Computed values

Crystal  Space group  Method  Remark  Highest zone-center phonon frequency [cm⁻¹]
Ti2SiGe  C2/m  r²SCAN  without LO-TO splitting  353